Computed values

r2SCAN run on ScFe6Ge6 [P6/mmm], (10-11) surface, 7.5 Å film (remark: not the ground state) finished: surface formation energy = 1.4 J/m2